Computed values

GaHf3N (space group Cmcm, #63) by DFT (r2SCAN) -> density 12.60 g/cm³, energy above competing phases -46 meV/atom, cohesive energy 6.47 eV/atom, states at Fermi level 0.47 per eV per atom
Be8Se9 (space group C2/c, #15) by r2SCAN+rVV10 -> density 4.31 g/cm³, energy above competing phases 49 meV/atom, cohesive energy 4.09 eV/atom
silicon mononitride (space group Pnnm, #58) by DFT (r2SCAN) -> density 2.80 g/cm³, energy above competing phases 142 meV/atom, cohesive energy 5.71 eV/atom [expt.: SiN (phase not stated): density = 3.17 g/cm³ (silicocyanogen, (Si2N2)x)]
YMg2Pd3 (space group Cmmm) by DFT (r2SCAN) -> density 7.09 g/cm³, energy above competing phases 46 meV/atom, cohesive energy 4.05 eV/atom, states at Fermi level 0.34 per eV per atom
RhCoBeO4 (space group Pnma, #62) by r2SCAN+U -> density 5.85 g/cm³, energy above competing phases 86 meV/atom, states at Fermi level 0.23 per eV per atom
Sn2Ti (space group Fddd, #70) by r2SCAN+rVV10 -> density 7.65 g/cm³, cohesive energy 4.19 eV/atom, states at Fermi level 0.394 per eV per atom
SbP5 (space group P2/m, #10) by r2SCAN+rVV10 -> density 3.40 g/cm³, energy above competing phases 81 meV/atom, cohesive energy 3.34 eV/atom, states at Fermi level 0.00 per eV per atom
BiSb4Te2 (space group P-3m1, #164) by r2SCAN+D4 -> density 6.91 g/cm³, energy above competing phases 4 meV/atom, states at Fermi level 0.04 per eV per atom